Computed values

r2SCAN+rVV10 gives rhombohedral Cr5Cu2Se8 (space group R-3m, no. 166) a formation energy ΔEcp relative to the most competing phases of 30 meV per atom and a density of states at the Fermi level of 0.19 per eV per atom. r2SCAN+rVV10 predicts that tetragonal NaCs2SbF6 (space group P4/nmm, no. 129) has a magnetic moment of 0.00 Bohr magnetons per atom. Experimentally, Tl2SeO4 (Pnma) has a refractive index of 1.964 (at 589 nm, greatest principal value). r2SCAN, on the structure from r2SCAN+rVV10, of the electrons alone predicts that trigonal Tl2SeO4 (thallium selenate) (space group P-3m1, no. 164) has a n_r2SCAN of 2.007 and a birefringence Δn (r2SCAN) of 0.050. r2SCAN with spin-orbit coupling predicts that orthorhombic BiYS3 (space group Pnma, no. 62) has a VBM spin splitting (r2SCAN) of 0.000 meV, a valence-band-edge Rashba constant calculated with r²SCAN of 0.00 eV Å, a CBM spin splitting (r2SCAN) of 0.000 meV, a Rashba coupling strength αR at the bottom of the conduction band in r2SCAN of 0.00 eV Å and a ΔE_valley (VBM, r2SCAN) of 0.000 meV. r²SCAN predicts that hexagonal ZnNaGe (space group P63/mmc, no. 194) has a magnetic moment of 0.00 Bohr magnetons per atom. r2SCAN+U predicts that orthorhombic FeMnNaO3 (space group C222, no. 21) has a maximum atomic magnetic moment μ_max of 4.03 Bohr magnetons, a μ_0M_s of 0.00 T and an E(lowest non-FM order) − E(FM) of -228 meV per magnetic atom. Measurements on SnMnLi2Se4 (orthorhombic) find a density of 4.126 g/cm³ (calculated from X-ray cell). r²SCAN gives orthorhombic SnMnLi2Se4 (space group Pmn21, no. 31) a ρ of 4.10 g/cc, a formation energy ΔEcp relative to the most competing phases of -5 meV per atom and an E_coh per atom of 3.44 eV per atom. Experiment gives ZnGa2Se4 (I-4) a band gap of 2.2 eV (defect chalcopyrite, 298 K, approximate). DD-RSH-CAM with spin-orbit coupling gives defect chalcopyrite ZnGa2Se4 (space group I-4) a theoretical band gap of 2.84 eV. r²SCAN gives trigonal ZrKCsF6 (space group P3m1, no. 156) an average volume per atom of 18.1 A^3/atom. r2SCAN+rVV10 predicts that rhombohedral Tl2TiB2O6 (space group R-3, no. 148) has an incompressibility of 37 GPa. r2SCAN+U predicts that SrCaMo2O6 (space group P21/m) has a magnetic moment of 0.00 Bohr magnetons per atom. Measurements on MnSb (P63/mmc) find a density of 6.9 g/cm³ (hexagonal, 298 K). r²SCAN predicts that hexagonal manganese antimonide has a ρ of 6.79 g/cc, an E_coh per atom of 3.12 eV per atom and a density of states at the Fermi level of 0.407 per eV per atom. r²SCAN predicts that rhombohedral ordered Rb0.5Li2.5Sb (space group R-3m, no. 166) has an incompressibility of 23 GPa. r2SCAN+U gives MnOsO4 (space group C2/m) a ρ of 7.89 g/cc. r2SCAN+rVV10 predicts that orthorhombic PdCuBa2O4 (space group Amm2, no. 38) has a theoretical minimum vertical gap between the valence and conduction bands of 0.82 eV. HSE06 predicts that orthorhombic MgNa2Se2 (space group Pbcn, no. 60) has a theoretical minimum vertical gap between the valence and conduction bands of 3.20 eV. an optimally tuned hybrid with PBEsol's permittivity gives rhombohedral Tb2S3 (terbium(III) sulfide) (space group R-3c, no. 167) (permittivity: PBEsol) (remark: 4f levels left out) a theoretical band gap of 3.84 eV. r²SCAN predicts that BaMnIrO6 (space group P312) has a ρ of 6.15 g/cc and an E_coh per atom of 5.06 eV per atom. PBE gives rhombohedral ScGaB2O6 (space group R-3, no. 148) an average volume per atom of 9.6 A^3/atom. r2SCAN+U gives monoclinic Fe2Cu2Na3O8 (space group Pm, no. 6) a ρ of 4.41 g/cc, a formation energy ΔEcp relative to the most competing phases of 77 meV per atom and a density of states at the Fermi level of 0.39 per eV per atom. r2SCAN+D4 gives MoSeS (space group P3m1) an average volume per atom of 19.5 A^3/atom. r2SCAN+rVV10 predicts that rhombohedral Fe2BiAcO6 (space group R3, no. 146) has a magnetic moment of 0.00 Bohr magnetons per atom. PBE gives Cs5MnSe4 (space group I-4) a magnetic moment of 0.40 Bohr magnetons per atom. r²SCAN gives orthorhombic AlMn3O6 (space group Pna21, no. 33) a magnetic moment of 1.20 Bohr magnetons per atom.